Calculations on Mg2Pt3Ge (space group P63/mmc) with r2SCAN yield a quadrupole coupling size (Ge) of 39.8 MHz and a highest NQR line (Ge) of 6.63 MHz.